Calculated properties

chalcopyrite magnesium germanium diphosphide
functional: HSE06+D3
volume: 21.2 Å3/atom

orthorhombic tungsten telluride (space group Pnma, #62)
functional: r2SCAN+rVV10
volume: 26.4 Å3/atom

trigonal W$_{7}$Sb$_{4}$S$_{14}$ (space group P$\bar{3}$, #147)
functional: r2SCAN+rVV10
volume: 21.8 Å3/atom

BaZrO2Te (space group P4mm)
functional: r2SCAN meta-GGA
volume: 23.2 Å3/atom

tetragonal NbVCo$_{2}$Si$_{2}$ (space group P$\bar{4}$m2, #115)
functional: r2SCAN meta-GGA
volume: 13.8 Å3/atom

Zr8O2N7 (space group R-3m)
functional: r2SCAN meta-GGA
volume: 12.4 Å3/atom

triclinic LaBi$_{22}$MoAs$_{8}$Se$_{24}$ (space group P1, #1)
functional: r2SCAN+rVV10
volume: 29.6 Å3/atom

monoclinic Mn$_{2}$Ti$_{2}$F$_{15}$ (space group P2$_{1}$, #4)
functional: r2SCAN+U+rVV10
volume: 14.9 Å3/atom

tetragonal Y$_{4}$MgAs$_{4}$Te (space group I4/mmm, #139)
functional: r2SCAN meta-GGA
volume: 25.1 Å3/atom

tetragonal MoSe$_{4}$ (space group P4/mcc, #124)
functional: r2SCAN+rVV10
volume: 22.2 Å3/atom

monoclinic BiMg$_{2}$ScMo$_{6}$O$_{24}$ (space group Pc, #7)
functional: r2SCAN meta-GGA
volume: 17.1 Å3/atom

InTaN2 (space group Pna21)
functional: r2SCAN meta-GGA
volume: 21.2 Å3/atom

trigonal K$_{3}$Ir$_{9}$In$_{3}$Sn$_{8}$ (space group P3m1, #156)
functional: r2SCAN+rVV10
volume: 24.4 Å3/atom

tetragonal IrPd$_{12}$Pt$_{12}$Cu$_{7}$ (space group P4/mmm, #123)
functional: r2SCAN meta-GGA
volume: 14.3 Å3/atom

triclinic Sr$_{16}$Bi$_{8}$Sc$_{6}$InRhO$_{48}$ (space group P$\bar{1}$, #2)
functional: r2SCANh
volume: 13.7 Å3/atom

orthorhombic Mg$_{29}$Zn$_{8}$Sc$_{2}$O$_{40}$ (space group Pmm2, #25)
functional: r2SCAN meta-GGA
volume: 9.6 Å3/atom

triclinic potassium plumbite (space group P$\bar{1}$, #2)
functional: r2SCAN meta-GGA
volume: 22.5 Å3/atom

orthorhombic LiSi$_{2}$N$_{3}$ (space group Cmc2$_{1}$, #36)
functional: HSE06 hybrid DFT
volume: 9.7 Å3/atom

La2ZnO4 (space group I4/mmm)
functional: r2SCAN meta-GGA
volume: 14.7 Å3/atom

triclinic LaY$_{3}$Hf$_{2}$Ta$_{2}$N$_{10}$ (space group P1, #1)
functional: HSEsol
volume: 12.9 Å3/atom

trigonal lanthanum gallium silicate (space group P3, #143)
functional: r2SCAN meta-GGA
volume: 12.8 Å3/atom

trigonal Hf$_{2}$Cd$_{2}$N (space group P$\bar{3}$m1, #164)
functional: r2SCAN meta-GGA
volume: 17.6 Å3/atom

orthorhombic Li$_{4}$Fe$_{3}$CrO$_{8}$ (space group C222, #21)
functional: r2SCAN+U
volume: 8.8 Å3/atom

K2Ba2Te3 (space group P4/nmm)
functional: r2SCAN+rVV10
volume: 41.5 Å3/atom